{"compound": "AuAg", "space_group": "Pmma", "system": "(100) surface, film 11.9 angstroms in thickness", "method": "PBEsol", "work function Φ [eV]": 4.97}
{"compound": "Y5Ru4Ni", "space_group": "P4/mmm", "system": "(110) surface, film 9.5 angstroms in thickness", "method": "HISS", "work function Φ [eV]": 3.41}